Calculations on Co1 P1 Re1(010) (Pnma, orthorhombic) (d_slab = 3.8 Å) with PW91 yield a calculated band gap of 0.00 eV.

With GGA-PBEsol, we obtain for Cs5AgSe2S (Cm) a harmonic average of the effective mass of holes over crystal directions of 2.211 m_e.

With WC, we obtain for a N_O center in zincblende zinc oxide (6.25% N substitution) (remark: doubtful) a net spin magnetisation per cell of 0.001 μB and a max. atomic spin moment m_s of 0.000 μB.

With GGA-PBEsol, we obtain for half-Heusler DyNiSb a magnetization M of 1.65 μB/atom.